[rev-vdW-DF2//r2SCAN+rVV10] low-cristobalite SiO2(101) with 4.9 single silanol groups per square nanometre, reaction O-Co(iPr-amd)* + NH3 → O-Co(NH2)* + HiPr-amd (co-reactant's ligand exchange; following O-H* + Co(iPr-amd)2 → O-Co(iPr-amd)* + HiPr-amd; the grafted Co is bonded to one O and one OH of the surface; iPr-amd = N,N'-diisopropylacetamidinato), lateral cell area of 1.63 nm² (remark: r2SCAN+rVV10 missed its lab check on barriers; a barrierless path may exist; the reference surface isn't in its lowest form; the reference surface relaxed to a lower form): barrier height referenced to the adsorbed state = 0.71 eV, apparent barrier referenced to separated reactants = -0.27 eV, reverse barrier from the adsorbed products = 0.29 eV, overall kinetic barrier for reaction and desorption (largest cumulative climb between any state and a later one) = 1.88 eV